amorphous hafnium aluminum oxide (Al/(Hf+Al) = 0.29)
functional: r2SCAN+rVV10
remark: a learned potential made the glass
optical dielectric constant: 4.03
ε_static: 17.0